When the reaction SiCl2OCH3* → SiClOCH3* + Cl* on Si-terminated ZrSi2(021) (axes c < a < b) is calculated with r²SCAN+rVV10//rev-vdW-DF2 (remark: the same calculation in rev-vdW-DF2 missed its lab check), the activation barrier from the adsorbed reactant is 1.03 eV. When the reaction CH3CHCHC* → CH2CHCHC* + H* on Al/Ru-terminated RuAl(110) is calculated with r²SCAN+rVV10//rev-vdW-DF2 (remark: the same calculation in rev-vdW-DF2 missed its lab check; the slab's lower magnetic state isn't used), the activation barrier from the adsorbed reactant is 0.47 eV.